First-principles data

crystal & symmetry & theory & result \\
\hline
tetragonal CrCo4Ni & P4/mmm & DFT-r2SCAN & spectral extent of optical hyperbolicity 0.00 eV; average interband ε₂ between 800 and 2500 nm 62 \\
orthorhombic Sr12Au5In & Immm & DFT-r2SCAN & average Bader volume per Sr atom 28.9 Å^3; average Bader volume per Au atom 47.1 Å^3; average Bader volume per In atom 74.1 Å^3 \\
trigonal Cs3Cd2MnF9 & P-3m1 & DFT-HSE06 & maximum magnitude of the atomic-sphere moment μ(Mn) 4.30 Bohr magnetons \\
orthorhombic Ba2GaTiSe5 & Cmc21 & r²SCAN+rVV10 & nearest-neighbour bond length d(Ga–Se) 2.35 angstrom; nearest-neighbour bond length d(Ti–Se) 2.48 angstrom; nearest-neighbour bond length d(Ba–Se) 3.23 angstrom \\